DFT results

Within r²SCAN, Y4ScAl2 in R-3m is found to have a reflectance at 450 nm of 43 %, a reflectance at 550 nm of 45 %, a reflectance at 633 nm of 52 % and a reflectance at 650 nm of 53 %.

Within HSE, Li₈O₆Ta in P1̄ is found to have a largest magnitude of the magnetisation integrated over one Ta-centred atomic sphere of 0.38 μB.